DFT results

Mg2 cluster on Rh(111), best structure from the search, no reaction with the substrate / r²SCAN+rVV10 (remark: this method missed its lab check; the slab's magnetism may be an artefact) / energy gain per atom on clustering of isolated adatoms (positive if clustering is favourable): -0.03 eV / E_detach (one atom to an isolated adatom): -0.06 eV / energy per metal atom referenced to the bulk phase of the metal: -0.98 eV / average binding energy per atom of the supported cluster, free-atom reference (positive = bound): 2.80 eV
Bi_4/β-Si3N4(10-10) with surface NH2 and NH densities of 4.5 and 4.5 nm⁻², respectively, best structure from the search, no reaction with the substrate / rev-vdW-DF2 (remark: the same calculation in r2SCAN+rVV10 missed its lab check) / energy gain per atom on clustering of isolated adatoms (positive if clustering is favourable): 2.08 eV / E_detach (one atom to an isolated adatom): 3.06 eV / average binding energy per atom of the supported cluster, free-atom reference (positive = bound): 2.42 eV / fragmentation energy into adsorbed clusters of 2 and 2 atoms: 2.32 eV
Ru_3 cluster on the hydroxylated (-111) surface of monoclinic HfO2 with 2.3 nm⁻² terminal OH and 2.3 nm⁻² bridging OH, best structure from the search, no reaction with the substrate / rev-vdW-DF2 (remark: the same calculation in r2SCAN+rVV10 missed its lab check; the intact adatom is only metastable; rests on an intact structure that is metastable against reacting with the surface) / energy gain per atom on clustering of isolated adatoms (positive if clustering is favourable): 0.93 eV / E_detach (one atom to an isolated adatom): 1.50 eV
Re2 cluster adsorbed on monolayer MoTe2, best structure from the search, no reaction with the substrate / rev-vdW-DF2 (remark: the same calculation in r2SCAN+rVV10 missed its lab check; an atom lies within the surface; includes the cost of raising sunken adatoms to the surface; rests on an intact structure that is metastable against reacting with the surface) / energy gain per atom on clustering of isolated adatoms (positive if clustering is favourable): -1.59 eV / E_detach (one atom to an isolated adatom): -3.17 eV